Calculated properties

half-Heusler YNiBi (F-43m) | PET-OMat-S (machine-learned potential) | minimum optical phonon frequency ω_min at the Γ point (imaginary modes negative) 143.0 cm^-1